Computed values

AlF$_3$, recoiling F atom, α-AlF$_3$ structure, struck atom bonded to 2 Al, 176-atom cell, T = 0 K, recoil about 3° from one bond vector, aimed at that neighbour, 3° off the nearest bond vector, 124° to the c axis, passing 0.1 Å from the Al atom 1.8 Å ahead, one 56.3 eV recoil run by HSE06 on r2SCAN geometries (remark: not checked against measurements; the pseudopotentials are a few % off in the closest collision) => highest potential energy of any trajectory frame, referenced to the ideal crystal 38.32 eV
GaN (space group P6$_3$mc, hexagonal), recoiling Ga atom, wurtzite phase, recoil atom with 4 N bonds, 192-atom simulation cell, 0 K, recoil direction [0.78 0.11 -0.89 -1] at 52° to a bonded neighbour, trajectory missing the Ga atom 4.4 Å ahead by 1.1 Å, one trajectory, 29.7 eV recoil by r2SCAN (remark: not checked against measurements) => highest potential energy of any trajectory frame, referenced to the ideal crystal 23.37 eV